We ran SCAN+rVV10 on MoPtGe (space group Pnma) (remark: doubtful: it includes the strain energy of another functional's geometry) and found that its formation energy per atom is -0.30 eV/atom. When YGeNO₂ (space group I2₁2₁2₁, orthorhombic) is calculated with PBEsol, the formation energy per atom is -1.95 eV/atom. When Ba₂BiInS₅ (space group Cmc2₁, orthorhombic) is calculated with LAK (remark: doubtful: it includes the strain energy of another functional's geometry), the formation energy per atom is -1.53 eV/atom. When rutile-type tungsten dioxide is calculated with LDA, the formation energy per atom is -2.37 eV/atom. As measured, WO2 (P21/c) has a formation enthalpy of -134 kcal/mol. When Ba₃CdO₄ (space group Amm2, orthorhombic) is calculated with HSE06, the formation energy per atom is -2.16 eV/atom. When Cd2Hg3Se5 (space group R3m) is calculated with r²SCAN, the formation energy per atom is -0.44 eV/atom. When Co₄CuSn₅ (space group P4/mmm, tetragonal) is calculated with PET-OMat-S (machine-learned potential), the formation energy per atom is 0.16 eV/atom. We ran MACE-MPA-0 (machine-learned potential) on BaAu₃Cu₂ (space group P6/mmm, hexagonal) and found that its formation energy per atom is -0.32 eV/atom. We ran PBEsol on ZnPdAg₃ (space group Cm, monoclinic) and found that its formation energy per atom is -0.10 eV/atom. When HgInGa₄Se₈ (space group P4̄2m, tetragonal) is calculated with LDA (remark: doubtful: it includes the strain energy of another functional's geometry), the formation energy per atom is -0.44 eV/atom. When FrKNaAs (space group P3̄m1, trigonal) is calculated with PET-MAD-S 1.6 (machine-learned potential) (remark: doubtful: it relaxed to a cell whose proportions differ from the given one's by over 8%), the formation energy per atom is -0.48 eV/atom. We ran r²SCAN on molybdenum dioxide (MoO₂) (space group C2/m, monoclinic) and found that its formation energy per atom is -1.99 eV/atom. As measured, MoO2 (P21/c) has a formation enthalpy of -585.2 kJ/mol. We ran PBEsol on Li₂AgCl (space group Cmcm, orthorhombic) and found that its formation energy per atom is -0.88 eV/atom. When AgCoRhF6 (space group P312) is calculated with r²SCAN, the formation energy per atom is -1.82 eV/atom. We ran mBEEF on Ti₃S₄Te₂ (space group P3̄m1, trigonal) (remark: doubtful: it includes the strain energy of another functional's geometry) and found that its formation energy per atom is -1.20 eV/atom. We ran rev-vdW-DF2 on TaSiC₂ (space group R3m, rhombohedral) and found that its formation energy per atom is 0.36 eV/atom. When CrHfCN (space group P2₁/c, monoclinic) is calculated with HSE06 (remark: doubtful: it includes the strain energy of another functional's geometry), the formation energy per atom is -0.81 eV/atom. We ran vdW-DF2 on PtCuGaIn (space group F-43m) (remark: doubtful: it includes the strain energy of another functional's geometry) and found that its formation energy per atom is 0.13 eV/atom. When La4Sc3InO12 (space group P-1) is calculated with AM05 (remark: doubtful: it includes the strain energy of another functional's geometry), the formation energy per atom is -3.36 eV/atom. We ran r²SCAN on ordered NaIn₀.₅Ga₀.₅Te₂ (space group I4̄2m, tetragonal) and found that its formation energy per atom is -0.70 eV/atom. When ordered BeAl₀.₅Ga₀.₅SiAs₃ (space group P1, triclinic) is calculated with PBEsol, the formation energy per atom is -0.24 eV/atom. When HfZr₇C₄N (space group R3m, rhombohedral) is calculated with LAK (remark: doubtful: it includes the strain energy of another functional's geometry), the formation energy per atom is -0.97 eV/atom. When WCoPt₂ (space group P4/mmm, tetragonal) is calculated with PET-OMat-S (machine-learned potential) (remark: not the ground state), the formation energy per atom is -0.07 eV/atom. When Cs₄WO₅ (space group I4, tetragonal) is calculated with PBEsol, the formation energy per atom is -1.95 eV/atom. We ran rSCAN on ordered LaP₀.₂Sb₀.₈ (space group I4/mmm, tetragonal) (remark: doubtful: it includes the strain energy of another functional's geometry) and found that its formation energy per atom is -1.54 eV/atom. When RuCo₃Ag (space group R3m, rhombohedral) is calculated with BEEF-vdW, the formation energy per atom is 0.29 eV/atom. We ran MACE-MPA-0 (machine-learned potential) on YAuAg (space group I4mm, tetragonal) and found that its formation energy per atom is -0.62 eV/atom. We ran PBEsol on LiNi₂ (space group Fd3̄m, cubic) and found that its formation energy per atom is 0.01 eV/atom. When Zr₆IrCo (space group I4/mmm, tetragonal) is calculated with MACE-MPA-0 (machine-learned potential), the formation energy per atom is -0.28 eV/atom. When Ti₂Co₄GeAl (space group P4/mmm, tetragonal) is calculated with SCAN (remark: doubtful: it includes the strain energy of another functional's geometry), the formation energy per atom is -0.55 eV/atom. We ran PBEsol on ordered Ga₀.₅Al₀.₅P₀.₅As₀.₅ (space group Pmm2, orthorhombic) and found that its formation energy per atom is -0.42 eV/atom. When ordered Hf₀.₂₅Zr₀.₇₅CoNiIn (space group P4̄3m, cubic) is calculated with BLYP (remark: doubtful: it includes the strain energy of another functional's geometry), the formation energy per atom is -0.23 eV/atom.